DFT results

MgPd$_{7}$As$_{2}$Te$_{2}$ (space group I4/mmm, tetragonal), neutral As on the Pd site (12-fold site), 24-atom cell, chemical potentials of the pure elements
functional: DFT-PBEsol
E$_{form}$: 0.4 eV